First-principles data

At the r2SCAN level, tetragonal TaGeAs (space group P4/nmm, tetragonal) shows a magnetic moment per atom of 0.00 μ_B/atom.
According to r2SCAN, NbO2 (space group P21/c) has a magnetic moment per atom of 0.00 μ_B/atom.
According to r2SCAN+U, tetragonal Ti$_2$O$_2$Te (space group I4/mmm, tetragonal) has a magnetic moment per atom of 0.00 μ_B/atom.
At the r2SCAN+U level, tetragonal Be$_4$CuO$_5$ (space group P$\bar{4}$m2, tetragonal) shows a magnetic moment per atom of 0.00 μ_B/atom.
At the r2SCAN level, monoclinic AgNaAs$_2$Se$_4$ (space group Pc, monoclinic) shows a magnetic moment per atom of 0.00 μ_B/atom.
According to vdW-DF3-opt2, orthorhombic tantalum trisulphide (TaS$_3$) (space group Pnma, orthorhombic) has a magnetic moment per atom of 0.00 μ_B/atom.
According to r2SCAN, tetragonal Ta$_2$Ti$_2$SrBa$_2$NaO$_{12}$ (space group P$\bar{4}$m2, tetragonal) has a magnetic moment per atom of 0.00 μ_B/atom.
According to r2SCAN, ScIr(BO3)2 (space group R-3) has a magnetic moment per atom of 0.00 μ_B/atom.
According to r2SCAN, rhombohedral Ga$_2$RuLi$_4$ (space group R$\bar{3}$m, rhombohedral) has a magnetic moment per atom of 0.00 μ_B/atom.
According to r2SCAN, cubic Laves phase Os$_2$Pr (remark: 4f moments left out) has a magnetic moment per atom of 0.00 μ_B/atom. When Os2Pr (P63/mmc) is measured, the saturation moment per atom is 0.333 μB (0 K).
According to r2SCAN, orthorhombic ordered Sr$_{0.75}$Ca$_{0.25}$CoN (space group Pmmm, orthorhombic) has a magnetic moment per atom of 0.00 μ_B/atom.
According to HSE06, Ca2AlNbO6 (space group P21/c) has a magnetic moment per atom of 0.00 μ_B/atom.
According to HSEsol, tetragonal ordered Mg$_{0.5}$Zn$_{0.5}$O (space group P$\bar{4}$m2, tetragonal) has a magnetic moment per atom of 0.00 μ_B/atom.
At the r2SCAN level, orthorhombic CrUC$_2$ (space group Pnma, orthorhombic) shows a magnetic moment per atom of 0.00 μ_B/atom.
According to r2SCAN, tetragonal Mn$_4$Li$_3$As$_4$ (space group P$\bar{4}$2m, tetragonal) has a magnetic moment per atom of 0.00 μ_B/atom.
At the r2SCAN+U level, monoclinic Au$_3$NiO$_6$ (space group C2/c, monoclinic) (remark: the magnetic order is undecided) shows a magnetic moment per atom of 0.10 μ_B/atom.